First-principles data

formula, symmetry, functional, remark, result
AgScS2, "P3m1, no. 156", B3LYP, -, K0 64 GPa
Sr2Ag2MgO2Se2, "I4/mmm, no. 139", hybrid DFT (HSE06), without LO-TO splitting, highest optical phonon frequency at Γ 493 1/cm